orthorhombic BaTiO3 (Amm2), In atom occupying a Ti lattice site, on 1 of 8 sublattice sites by LAK (remark: doubtful) → net spin magnetic moment per cell 0.374 Bohr magnetons, maximum site-projected spin moment 0.024 Bohr magnetons
cubic Ga3Se4 (P-43m), neutral Se vacancy, 28 atoms/cell by DFT-HSE06 → DOS within ~0.4 eV of EF 0.008 states/eV per atom
cubic V3Ru(110) slab (Fm-3m), 4.2-Å-thick slab by DFT-HSE06 (remark: doubtful: it includes the strain energy of another functional's geometry) → specific surface energy 3.0 J/m²
monoclinic ordered In0.2Ga0.4Al0.4P(010) slab (Cm), 5.9-Å-thick slab by r2SCAN+SOC (remark: doubtful: it includes the strain energy of another functional's geometry) → specific surface energy 1.0 J/m²